Calculated properties

compound & method & remark & site-to-site standard deviation of the +1/-1 thermodynamic transition level [eV] & std. dev. of ε(+1/-1) across sites, each charge state taken after any hop to lower energy [eV] \\
\hline
H_i in low-density a-InGaZnO$_4$ (ρ = 5.24 g/cm³) & DFT-HSE06 & a learned potential made the glass; not checked against measurements; the RPA puts such levels lower in energy; some of its traps are shallow in r2SCAN, and may ionise in a larger cell & 0.23 & 0.21 \\